First-principles data

At the HSE06 level, MgHg3Te4 (P-43m) shows a calculated smallest valence-to-conduction band gap at the same k-point of 0.711 eV. At the HSE06 level, Sc6WO12 (R-3) shows a calculated smallest valence-to-conduction band gap at the same k-point of 4.870 eV. At the LDA level, C2F6Se (P21/m) (P = 4.5 GPa) shows a calculated smallest valence-to-conduction band gap at the same k-point of 2.879 eV. At the PBE0 level, CdZn3Se3Te (R3m) shows a calculated smallest valence-to-conduction band gap at the same k-point of 2.215 eV.